## Ti<sub>4</sub>P<sub>3</sub> (I-43d), N<sub>i</sub> (q = 0), 28-atom host supercell
r²SCAN results
largest shift of a host atom: 0.627 Å

## CaF2-type NiSi<sub>2</sub>, Hf<sub>Ni</sub>, 1-in-8 replacement
HSE06 results
substitution energy: 3.00 eV